formula	symmetry	system	theory	remark	work function [eV]
La5NS4	I4/mmm	(110) surface, 11.5 Å film	PBEsol	-	2.1
(10-10)-oriented SrNiCu2 surface	No. 166	t_film = 5.9 Å	HSE06	-	3.3
CrCo3	Pm-3m	(111) surface, 4.0 Å film	PBEsol	doubtful	5.2
Ta6Mo5Co	Immm	(001) surface, 13.5 Å film	r²SCAN+rVV10	-	4.8
(100)-oriented Pd7GaAs2 surface	No. 139	t_film = 5.9 Å	r²SCAN+SOC	-	4.5
(10-10)-oriented HfMoSi surface	No. 189	t_film = 12.1 Å	r²SCAN+SOC	-	4.1
(10-10)-oriented LaPt4Zn2Al surface	No. 166	t_film = 3.7 Å	PBEsol	-	3.6
(101)-oriented HfTa4Si3 surface	No. 140	t_film = 6.8 Å	optB88-vdW	-	3.8
(100)-oriented PtCu3 surface	No. 139	t_film = 7.4 Å	PBEsol	-	5.0
Pt2Cu	-	slab cut parallel to the (0001) plane, about 13 Å thick, with nickel in place of the outermost platinum	PBEsol	-	5.0
MgY2Au	-	(110) film, about 8 Å thick, with Cu for the outermost Au	HSE06	-	3.5
(100)-oriented TiAl3-type VPt3 surface	-	t_film = 7.7 Å	PBEsol	-	5.2
(100)-oriented Ta3WMo2 surface	No. 65	t_film = 9.2 Å	HSEsol+SOC	-	4.9
(110)-oriented Heusler TiPd2Al surface	No. 225	t_film = 10.9 Å	HISS	-	4.2
(001)-oriented Pt6Pd5Ga surface	No. 71	t_film = 11.7 Å	PBEsol	-	5.4
(11-20)-oriented InTeS2 surface	No. 166	t_film = 7.5 Å	PBEsol	doubtful	4.6
YNi4Sb2	P42/mnm	(100) surface, 11.1 Å film	r²SCAN+rVV10	doubtful: the cells may differ in a second way, such as a distortion that only some of them made, so their differences needn't come from the stated change	4.1
(100)-oriented uranium oxysulfide surface	No. 129	t_film = 3.7 Å	PBEsol	doubtful	4.4
VCoSi	P63mc	(11-20) surface, 7.7 Å film	rVV10	-	4.9
(110)-oriented Nb4Mo surface	No. 87	t_film = 10.3 Å	PBEsol	-	3.8
(0001)-oriented Pd3In surface	No. 194	t_film = 20.4 Å	PBEsol	-	5.0
(101)-oriented Hf2AgZn2 surface	No. 127	t_film = 10.2 Å	PBEsol	-	3.8
CrAl	P4/nmm	(100) surface, 11.9 Å film	PBEsol	-	4.3
(010)-oriented TiV2C2 surface	No. 71	t_film = 4.0 Å	PBEsol	-	4.0